DFT results

TbPS (space group Pnma); r2SCAN shifted to the HSE06 gap; index of refraction along a at a wavelength of 589 nm: 3.71; nb(589 nm): 3.86; refractive index for 589 nm light polarised parallel to the c-axis: 3.19
tetragonal ZrPd9Sn2 (space group P4/mmm, #123); r²SCAN; bulk modulus B0: 172 GPa
monoclinic Sr4FeMoO8 (space group C2/m, #12); r2SCAN+U; stiffness matrix element C11: 215 GPa; stiffness matrix element C12: 88.2 GPa; stiffness matrix element C13: 91.0 GPa; stiffness matrix element C22: 230 GPa; stiffness matrix element C23: 90.0 GPa; stiffness matrix element C33: 214 GPa
Li2YScAg2In2 (space group P-4m2); r²SCAN; unscreened Drude plasma frequency ħω_p: 1.53 eV; lowest plasmon energy ħω_pl: 12.26 eV; solar absorptance at zero transmittance: 51 %; visible light transmittance of a 10 nm film: 27 %; hyperbolic window width: 0.00 eV; absorptive part ε2 of the interband dielectric function averaged from 800 to 2500 nm: 20
orthorhombic AgAuF4 (space group Fddd, #70); r²SCAN; average Bader volume per Ag atom: 19.6 Å^3; average Bader volume per Au atom: 16.5 Å^3; average Bader volume per F atom: 13.4 Å^3
Am2Sn2O7 (space group Fd-3m); r²SCAN; net magnetic moment μ: 1.09 μ_B/atom
tetragonal Ca2Pd3PtSb4 (space group P-4m2, #115); r²SCAN; occupation n_4d per Pd atom: 9.4; occupied Pd 4d band center relative to the Fermi level: -3.48 eV; occupation n_5d per Pt atom: 9.2; occupied Pt 5d band center relative to the Fermi level: -3.45 eV; occupation n_5s per Sb atom: 1.7; occupied Sb 5s band center relative to the Fermi level: -9.78 eV
triclinic Mg4Ag2In3 (space group P-1, #2); r²SCAN; nearest-neighbour bond length d(Mg–In): 2.99 angstrom; nearest-neighbour bond length d(Mg–Ag): 3.01 angstrom
tetragonal Zr2Pt2InBi (space group I-42d, #122); r²SCAN; bulk modulus B0: 133 GPa
monoclinic Mn2Fe (space group Cm, #8); r²SCAN; stiffness matrix element C46: 7.2 GPa
orthorhombic Ba4La2Cu7O15 (space group Cmmm, #65); r²SCAN; nearest-neighbour bond length d(Cu–O): 1.81 angstrom; nearest-neighbour bond length d(La–O): 2.50 angstrom; nearest-neighbour bond length d(Ba–O): 2.77 angstrom
cubic Rb2SrMgH6 (space group Fm-3m, #225); r²SCAN; highest NQR transition frequency for H: 0.023 MHz
monoclinic AuInP2 (space group C2/m, #12); r²SCAN; average Bader volume per Au atom: 22.8 Å^3; average Bader volume per In atom: 20.0 Å^3; average Bader volume per P atom: 19.7 Å^3
monoclinic CaP3 (space group C2/m, #12); r²SCAN; bulk/shear modulus ratio: 1.81; compressional wave velocity: 6.10 km/s; shear wave velocity: 3.44 km/s; mean sound speed: 3.83 km/s; θ_Debye: 416 K; minimum lattice thermal conductivity κ_min: 0.96 W m-1 K-1
Cs5KI6 (space group C2/m); r2SCAN+rVV10; average Bader volume per Cs atom: 42.1 Å^3; average Bader volume per K atom: 24.7 Å^3; average Bader volume per I atom: 64.2 Å^3
trigonal Ba3Sc2HfO9 (space group P-3m1, #164); r²SCAN; zz component of the Sc electric-field-gradient tensor in its principal axis system: 0.01 ×10²¹ V/m²; zz component of the Hf electric-field-gradient tensor in its principal axis system: -1.13 ×10²¹ V/m²; asymmetry parameter of the electric field gradient at Hf: 0.00; magnitude of e²qQ/h at the Hf site: 91.8 MHz; highest NQR transition frequency for Hf: 19.7 MHz
tetragonal MgFe4Al8 (space group I4/mmm, #139); r²SCAN; imaginary part of the interband dielectric function at 3 eV: 16; imaginary part of the interband dielectric function at 5 eV: 12
orthorhombic CoIrSi (space group Pnma, #62); r²SCAN; computed bandgap: 0.00 eV
Pd5Cu2Bi (space group I4/mmm); r²SCAN; lightness in the CIE L*a*b* color space: 84; CIE 1976 a* coordinate: -1; colour coordinate b*: 4; colour coordinate C* (CIELAB): 4
defect stannite ZnGa2Se4; r²SCAN; VBM-referenced center of mass of the occupied Se 4p partial DOS: -2.46 eV
rhombohedral Ba10N5ClF4 (space group R-3m, #166); r²SCAN; occupation n_5p per Ba atom: 5.9; VBM-referenced center of mass of the occupied Ba 5p partial DOS: -12.54 eV; occupation n_2p per N atom: 4.8; VBM-referenced center of mass of the occupied N 2p partial DOS: -0.41 eV; occupation n_3p per Cl atom: 5.7; VBM-referenced center of mass of the occupied Cl 3p partial DOS: -4.51 eV
Ac4O2S3F2 (space group P-3m1); r2SCAN shifted to the HSE06 gap; optical absorption edge at 1 μm⁻¹ (direct transitions only): 3.97 eV; computed absorption onset relative to the band gap: 0.06 eV; optical absorption edge at 10 μm⁻¹ (direct transitions only): 4.79 eV; α_dir(589 nm): 0.00 per μm; ideal PCE at 0.5 μm absorber thickness (direct transitions only): 0.0 %
Ca3GeN3 (space group R-3); HSE06; computed minimum direct energy gap: 1.67 eV; computed band gap with SOC: 1.25 eV
tetragonal Sr4As2O (space group I4/mmm, #139); r2SCAN+rVV10; magnitude of e²qQ/h at the O site: 2.88 MHz; highest NQR transition frequency for O: 0.864 MHz
CsLaMnTe3 (space group Cmcm); r2SCAN+rVV10; energy above the hull (EAH): 11 meV per atom; atomisation energy per atom: 4.04 eV/atom; density: 5.06 g cm⁻³; E_form (SOC): -1.374 eV/atom
Sr2BiSbO6 (space group P21/c); r²SCAN; hole mass along the b-axis: 0.80 m_0; m*h,a: 1.1 m_0; hole effective mass mh* normal to the (001) plane: 3.5 m_0
HfPd6Ge (space group Cmmm); r²SCAN; magnitude of e²qQ/h at the Ge site: 19.7 MHz; highest NQR transition frequency for Ge: 3.22 MHz
FeCuSb4 (space group P2/m); r²SCAN; stiffness matrix element C11: 107 GPa; stiffness matrix element C12: 74.0 GPa; stiffness matrix element C13: 43.1 GPa; stiffness matrix element C22: 72.5 GPa; stiffness matrix element C23: 35.5 GPa; stiffness matrix element C33: 159 GPa
rhombohedral Fe6Pd12Cu (space group R-3, #148); r²SCAN; nearest-neighbour bond length d(Fe–Pd): 2.62 angstrom; nearest-neighbour bond length d(Pd–Cu): 2.74 angstrom
monoclinic AgAl (space group P21/m, #11); r²SCAN; occupation n_4d per Ag atom: 9.7; occupied Ag 4d band center relative to the Fermi level: -5.85 eV; occupation n_3p per Al atom: 2.4; occupied Al 3p band center relative to the Fermi level: -3.97 eV
tetragonal HfZr2NbO (space group P4/mmm, #123); r²SCAN; lightness in the CIE L*a*b* color space: 81; CIE 1976 a* coordinate: 0.00; colour coordinate b*: 5; colour coordinate C* (CIELAB): 5
Ba2(O2)F2 (space group P21/c); r²SCAN; Eg (r2SCAN, no SOC): 3.84 eV